Ge(110), with one H on each top Ge atom, etch step (*Ge)(*GeH)2GeH + Br2(g) → (*GeH)2GeHBr + *GeBr (Br2 breaking the Ge-Ge back bond), 1.36 nm² cell
functional: r²SCAN+rVV10
shorter of the two new Ge-Br bond lengths in the product: 2.37 Å
length of the new Ge-Br bond in the product, longer of two: 2.38 Å